First-principles data

| crystal | system | method | remark | log10 of the rate in s⁻¹ per unoccupied site for gas-phase reactant at 1 Torr crossing the barrier at 400 °C | log10 of the rate in s⁻¹ per unoccupied site for gas-phase reactant at 1 Torr crossing the barrier at 600 °C | log10 of the rate in s⁻¹ per unoccupied site for gas-phase reactant at 1 Torr crossing the barrier at 800 °C | log10 of the rate in s⁻¹ per unoccupied site for gas-phase reactant at 1 Torr crossing the barrier at 1000 °C |
|---|---|---|---|---|---|---|---|
| Cl-terminated Si(001)-(2×1) under +3.0% biaxial strain | reaction H(g) + Cl* → HCl(g) (abstraction by a radical) at a surface Si atom, cell cross-section 2.51 nm² parallel to the surface | transition-state theory on r2SCAN+rVV10 | this method missed its lab check on barriers | 4.6 | 4.9 | 5.2 | 5.3 |